First-principles data

Ti2Co2Ga10H [I4mm] (no spin) was studied in r²SCAN, where its volume equals 14 Å³ per atom.
CsSc4Ir12Be2Ge2 [I4/mmm] was studied in r²SCAN, where its bulk modulus equals 104 GPa.
Within r²SCAN, ZnBe₄PoTe₄ [R3m, No. 160] is found to have a formation energy of -0.4 eV per atom.
Within r²SCAN, RbIn3Ga2O8 [R-3m] is found to have a net magnetic moment of 0.0 μB per atom.